Simulation summary

PET-OMAD-S (machine-learned potential) predicts that TaHf2C3 (space group I4/mmm, No. 139) has a shear modulus (Hill average) of 172.4 GPa, a Young's modulus (Hill average) of 422.2 GPa, an elastic constant C11 of 470.9 GPa, an elastic constant C12 of 203.1 GPa, an elastic constant C13 of 89.31 GPa and an elastic constant C33 of 592.7 GPa.